Computed values

## 4H(a)-tantalum diselenide, Y replacing Ta (site 3 of 3), 25% Y substitution
r²SCAN+D3(BJ) results
density of states within about 0.4 eV of the Fermi energy: 0.699 states/eV per atom

## L12 AuCu3 [Pm-3m], Ca substituting for Cu, 1 in 24
HISS results
density of states within about 0.4 eV of the Fermi energy: 0.235 states/eV per atom

## L10 VIr, Cd replacing Ir, 1 out of 16
r²SCAN results
density of states within about 0.4 eV of the Fermi energy: 0.883 states/eV per atom

## MoNiAl₁₀ [#148], Co replacing Ni, 1 out of 4
HSE06 results
density of states within about 0.4 eV of the Fermi energy: 0.381 states/eV per atom

## Ba₄ZnO [#63]
vdW-DF2 results
density of states within about 0.4 eV of the Fermi energy: 0.735 states/eV per atom

## HfIn₁₅Bi₁₆ [#119]
r²SCAN-L results
density of states within about 0.4 eV of the Fermi energy: 0.366 states/eV per atom

## TaCoTe₂ [#14]
r²SCAN+D3(BJ) results
density of states within about 0.4 eV of the Fermi energy: 0.644 states/eV per atom

## Heusler TiCo₂Al [#225], Re replacing Ti, 1 out of 8
rev-vdW-DF2 results
density of states within about 0.4 eV of the Fermi energy: 0.562 states/eV per atom
spin polarisation in the vicinity of the Fermi level: 42.42 %
total magnetization of the cell: 11.14 μ_B
highest spin moment of any atom: 0.849 μ_B

## TaMo4 [I4/mmm]
r²SCAN+rVV10 results
density of states within about 0.4 eV of the Fermi energy: 0.443 states/eV per atom

## NbW3S6Se2 [P3m1], neutral Nb vacancy, 48-atom cell
GFN1-xTB (tight binding) results
density of states within about 0.4 eV of the Fermi energy: 0.232 states/eV per atom

## LaPd₃In₂ [#194], neutral In-site vacancy, supercell of 36 atoms
r²SCAN+SOC results
density of states within about 0.4 eV of the Fermi energy: 0.523 states/eV per atom

## TaFe₄Zn [#216], Mo replacing Ta, 1 out of 4
LDA results
density of states within about 0.4 eV of the Fermi energy: 0.998 states/eV per atom
spin polarisation in the vicinity of the Fermi level: -15.41 %
total magnetization of the cell: 18.71 μ_B
highest spin moment of any atom: 1.322 μ_B